When SrBeAsF (space group No. 129) is calculated with r2SCAN meta-GGA, the principal component of the electric field gradient at the fluorine site is 1.70 ×10²¹ V/m² and the EFG asymmetry (F) is 0.00.
When the Sc-Pd-Au compound Sc2Pd2Au (space group No. 127) is calculated with r2SCAN meta-GGA, the principal component of the electric field gradient at the scandium site is 2.34 ×10²¹ V/m², the EFG asymmetry (Sc) is 0.11, the magnitude of the Sc quadrupole coupling constant is 12.5 MHz, the highest nuclear quadrupole resonance frequency of scandium is 2.67 MHz, the principal component of the electric field gradient at the palladium site is 10.7 ×10²¹ V/m² and the EFG asymmetry (Pd) is 0.55.